optB88-vdW//r2SCAN+rVV10 run on amorphous SiO2 with 4.1 OH per nm², reaction O-H* + HfCl4 → O-HfCl3* + HCl at a full inhibitor layer of bis(dimethylamino)dimethylsilane (bound by SiMe2(NMe2)2 + H* → SiC4H12N* + C2H7N; 2.1 per nm²), less one molecule per cell,, 1.45 nm² cell (remark: not checked against measurements; an unconfirmed saddle; one patch of a glass that a learned potential made; the reference layer relaxed to a lower form; the slab has a lower form) finished: ETS relative to the separated reactants = -0.46 eV, barrier height measured from the adsorbed state = 0.61 eV, TS energy on the inhibited surface relative to that on the uninhibited surface, each at its best site = 0.23 eV
optB88-vdW//r2SCAN+rVV10 run on a-Al2O3 with a surface OH coverage of 7.2 per nm², reaction O-H* + Mo(PhEt)2 → O-Mo(PhEt)(PhEt·H)* (Mo(PhEt)2 = bis(ethylbenzene)molybdenum) at a full inhibitor layer of (dimethylamino)trimethylsilane (bound by SiMe3(NMe2) + H* → SiC3H9* + C2H7N; 2.7 per nm²), less one molecule per cell,, 1.11 nm² supercell (remark: not checked against measurements; one patch of a glass that a learned potential made; the slab has a lower form) finished: ETS relative to the separated reactants = 0.36 eV, TS energy on the inhibited surface relative to that on the uninhibited surface, each at its best site = 0.33 eV, reaction energy with the products still adsorbed, referenced to the separated reactants = -0.28 eV
optB88-vdW//r2SCAN+rVV10 run on amorphous Si3N4 with 4.3 NH2 and 4.3 NH per 100 Å² of surface, reaction [C4H7O2]* + Ru(EtCp)2 → EtCp* + [C4H7O2]Ru(EtCp) (Ru(EtCp)2 = bis(ethylcyclopentadienyl)ruthenium) at a full inhibitor layer of butanoic acid (bound by nPrCOOH + NH2* → C4H7O2* + NH3; 4.3 per nm²), less one molecule per cell,, 1.16 nm² supercell (remark: not checked against measurements; from a constrained structure, not a true saddle; its edge-sharing tetrahedra may be unusually reactive; one patch of a glass that a learned potential made; the slab has a lower form) finished: ETS relative to the separated reactants = 4.20 eV, barrier height measured from the adsorbed state = 5.21 eV
rev-vdW-DF2//r2SCAN+rVV10 run on pristine Ru(0001), reaction [CH3O3S]* + Ru(EtCp)2 → EtCp* + [CH3O3S]Ru(EtCp)* (Ru(EtCp)2 = bis(ethylcyclopentadienyl)ruthenium) at a full inhibitor layer of methanesulfonic acid (bound by MeSO3H → CH3SO3* + ½ H2; 5.7 per nm²), 1.57 nm² supercell (remark: not checked against measurements; a surface atom is drawn up, over an unknown barrier; an inhibitor lifts off the surface, over an unknown barrier; from a constrained structure, not a true saddle; includes a rearrangement of the surface; its electronic state is in doubt) finished: ETS relative to the separated reactants = 6.93 eV, barrier height measured from the adsorbed state = 7.61 eV
rev-vdW-DF2//r2SCAN+rVV10 run on pristine Mo(110), reaction [C4H9S]* + SiH3(NiPr2) → NiPr2* + [C4H9S]SiH3 (SiH3(NiPr2) = (diisopropylamino)silane) at a full inhibitor layer of butanethiol (bound by BuSH → C4H9S* + ½ H2; 5.9 per nm²), 1.54 nm² supercell (remark: not checked against measurements; from a constrained structure, not a true saddle) finished: ETS relative to the separated reactants = 7.15 eV, barrier height measured from the adsorbed state = 7.53 eV
optB88-vdW//r2SCAN+rVV10 run on pristine W(110), reaction [S]* + TaCl5 → Cl* + [S]TaCl4* at a full inhibitor layer of butanethiol (bound by BuSH → C4H9* + S* + ½ H2; 2.7 per nm²), 1.48 nm² supercell (remark: not checked against measurements; an unconfirmed saddle) finished: ETS relative to the separated reactants = -0.14 eV, barrier height measured from the adsorbed state = 0.84 eV
optB88-vdW//r2SCAN+rVV10 run on clean TiN(100) surface, reaction Mo(cht)(CO)3 → C10H7MoO3* + H* (by C-H scission, with the H going to the surface's N; Mo(cht)(CO)3 = tricarbonyl(cycloheptatriene)molybdenum), 1.16 nm² supercell (remark: r2SCAN+rVV10 missed its lab check on barriers) finished: ETS relative to the separated reactants = -0.22 eV
r2SCAN+rVV10 run on a-HfO2 with a surface OH coverage of 6.7 per nm², reaction [C6H6N]* + Hf(OtBu)4 → OtBu* + [C6H6N]Hf(OtBu)3 (Hf(OtBu)4 = tetrakis(tert-butoxo)hafnium) at a full inhibitor layer of aniline (bound by aniline + OH* → C6H6N* + H2O; 4.2 per nm²), less one molecule per cell,, 1.19 nm² supercell (remark: not checked against measurements; an unconfirmed saddle; one patch of a glass that a learned potential made) finished: ETS relative to the separated reactants = 0.67 eV
rev-vdW-DF2//r2SCAN+rVV10 run on hydroxylated m-ZrO2(-111) with 4.5 bridging OH/nm², reaction O-H* + MoCl5 → O-MoCl4* + HCl at a full inhibitor layer of bis(dimethylamino)dimethylsilane (bound by SiMe2(NMe2)2 + H* → SiC4H12N* + C2H7N; 2.3 per nm²), less one molecule per cell,, 1.33 nm² supercell (remark: not checked against measurements) finished: ETS relative to the separated reactants = -1.52 eV, barrier height measured from the adsorbed state = 1.56 eV, TS energy on the inhibited surface relative to that on the uninhibited surface, each at its best site = 0.18 eV, reaction energy with the products still adsorbed, referenced to the separated reactants = -2.72 eV, overall reaction energy, separated reactants to separated products = -2.42 eV